DFT results

Within DD-RSH-CAM, NaAgF2 in P21/m (+1% uniaxial strain along [100]) is found to have a calculated VBM–CBM gap of 5.58 eV. Within LDA (VWN), K2Li2SSe in P4mm is found to have a calculated VBM–CBM gap of 2.57 eV. Ca2SrBr6 in P-62m was studied in r2SCAN+SOC, where its calculated VBM–CBM gap equals 4.33 eV. ZrCuAg2 in I-4m2 (on the lattice of ZrAuAg2) was studied in HSE12s, where its calculated VBM–CBM gap equals 0.00 eV.